According to HSE06, Cr on the Ti site (CrTi) in anatase titanium(IV) oxide (I41/amd, tetragonal) (charge +2, spin 1, about Cs symmetry, nucleus: Cr with 6 O at 1.62 to 2.06 Å, part of the defect and with the most spin) (remark: transition-metal guests' couplings missed their lab check; a lower, rearranged state exists; the ground state is unsure; the orbital term is left out, and may be large) has a smallest-magnitude principal HFCC Aii(⁵³Cr) of 2.82 MHz, an intermediate-magnitude principal HFCC Aii(⁵³Cr) of 3.14 MHz, a largest-magnitude principal HFCC Aii(⁵³Cr) of 45.2 MHz and a core-polarization correction to the Fermi-contact hyperfine coupling of chromium-53 of 30.8 MHz. At the r2SCAN level, the F-vacancy pair (FO–VO) in bixbyite scandium sesquioxide (in the lowest-energy configuration along its migration path) (remark: the pair may not be bound; a rival form or path lies close; not checked against measurements) shows a lowest eigenvalue of the elastic dipole tensor in charge state +3, with the Fermi level at the VBM (positive for lattice expansion) of 2.5 eV, an elastic dipole tensor, middle principal component, q = +3, EF at VBM, positive if the defect expands the lattice of 6.4 eV and a P_max(q = +3, EF = E_VBM), largest eigenvalue of the elastic dipole tensor (positive = expansion) of 8.8 eV. At the rev-vdW-DF2 level, the band of the O-H stretch of weakly hydrogen-bonded OH bonded to Si (one mode per cell) at the reacting site after the step O-H* + HfCl4 → O-HfCl3* + HCl on (0001) surface of α-quartz SiO2 bearing 9.7 geminal silanols per nm² (in-plane cell area of 1.4 nm²) (remark: not checked against measurements; the product may have lower forms) shows an infrared band strength per cell for out-of-plane polarisation of 72 km/mol. At the r2SCAN level, P in an interstitial position (P_i) in zirconium(III) nitride (ZrN) (Fm-3m, cubic) (lowest-energy site, kick-out configuration with P on the N site, P coordinated by 1 N, host N displaced from lattice sites) shows a q_Bader(P) of -0.80 e and a P Bader volume of 15.5 Å^3.